Calculated properties

Calculations on the aqueous-phase deprotonation step [Zr(C2H4NO2)2(OH)2(H2O)] → [Zr(C2H4NO2)2(OH)3]⁻ + H⁺ (ligand, in any protonation state: glycinate) with DLPNO-CCSD(T)/CBS//B3LYP-D4 plus ωB97M-V/SMD solvation with no outer waters and a literature proton hydration energy (remark: the same calculation in ωB97M-V/SMD missed its lab check; the method's mean absolute error on like measurements is 4.4 log units) yield a pKa at 25 °C of 7.2.